{"formula": "ScGe1−xGax (x = 0.5)", "sg": "Cmcm", "case": "random mixed crystal", "xc": "r2SCAN", "formation energy [eV per atom]": -0.81}